We ran r2SCAN with HSE06 band edges on the point defect La<sub>Ca</sub> in CaMg<sub>3</sub>(CO<sub>3</sub>)<sub>4</sub> (R32, no. 155) (growth conditions giving the lowest defect formation energy) (remark: further charges may be stable) and found that its formation energy E<sub>f</sub> of the defect with charge +2 for a Fermi level at the top of the valence band is -2.37 eV, its formation energy E<sub>f</sub> of the defect with charge +1 for a Fermi level at the top of the valence band is -2.90 eV, its formation energy E<sub>f</sub> of the defect with charge 0 for a Fermi level at the top of the valence band is 2.57 eV and its formation energy E<sub>f</sub> of the defect with charge -1 for a Fermi level at the top of the valence band is 7.98 eV.
When the (1 0 0) surface of La<sub>5</sub>Ru<sub>2</sub> (C2/c, no. 15) (La termination above Ru) is calculated with r2SCAN, the half the trace of the surface stress tensor (tensile positive) is 0.3 N/m.
We ran HSE06 on the (101) surface of BeZnSi2P4 (I-4) (ending in half a plane of Zn over P, from the bulk band edges) and found that its EA is 3.81 eV.
When the point defect N<sub>Te</sub> in cubic ZnTe is calculated with HSE06, the (0/-) defect level above the top of the valence band is 0.08 eV and the (0/-) defect level below the bottom of the conduction band is 2.24 eV.
When Pd<sub>i</sub> diffusion in zinc-blende BN (q=+2, unpaired electrons: 2) is calculated with HSE06 (remark: If the spin changes on the way, to 0 unpaired electrons, the barrier in r2SCAN could be as low as 2.29 eV; In HSE06 the form with 0 unpaired electrons is 0.10 eV lower, and its own barrier is 2.36 eV), the 3D migration energy barrier E<sub>m</sub> is 2.41 eV.
When the (3 1 -2) surface of PtTi<sub>4</sub>S<sub>8</sub> (C2/m, no. 12) (Pt termination above 2 S and, on the other side, 2 S termination above Ti, Ti, 2 S and 2 S) is calculated with r2SCAN, the average surface energy is 0.38 J/m^2 and the mean direction-averaged surface stress (tensile positive) is 0.4 N/m.
When the point defect N<sub>Se</sub> in CdZnSe<sub>2</sub> (P3m1, no. 156) (on the 1b lattice site, (x, y, z) = (1/3, 2/3, 0.85)) is calculated with r2SCAN+rVV10 with HSE06 band edges (remark: further charges may be stable), the unpaired electron number in the q = 0 state is 1 and the unpaired electron number in the q = -1 state is 0.00.
We ran r2SCAN with HSE06 band edges on Cl vacancy in Ca(OH)Cl (P63mc) (in the growth that favours it most) (remark: further charges may be stable) and found that its defect formation energy at mid-gap is 0.96 eV.
When N on O's site in LiNbO3-type ZnTiO3 (R3c) is calculated with r2SCAN with HSE06 band edges, the ZPL of the conduction-band-to-defect transition (initial charge state 0) is 2.90 eV, the reorganisation energy λ for electron capture by a centre of charge 0 is 1.00 eV, the average phonon energy for electron capture in charge state 0 is 61 meV, the S (Huang–Rhys, lower bound) for e⁻ capture at q = 0 is 16.6, the classical barrier for nonradiative electron capture in the 0 charge state is 0.89 eV and the peak emission energy E<sub>em</sub> for electron capture at charge 0 (if radiative) is 1.89 eV.
When the (1 1 0) surface of cubic double perovskite Ba<sub>2</sub>YNbO<sub>6</sub> (2 O termination above Ba<sub>2</sub>YNbO<sub>2</sub>) is calculated with r2SCAN, the displacement of surface oxygen atoms away from the middle of the slab is -0.17 angstrom.
When the (0 1 1) surface of ZnGa<sub>2</sub>O<sub>4</sub> (Imma, no. 74) (a half-occupied layer of Zn<sub>2</sub>Ga termination above O, from the bulk band edges) is calculated with HSE06, the EA is 3.07 eV.
When Zn on Sc's site in ScRhF6 (R-3) is calculated with r2SCAN with HSE06 band edges (remark: further charges may be stable), the (0/-) defect level above the top of the valence band is 1.74 eV and the (0/-) defect level below the bottom of the conduction band is 2.58 eV.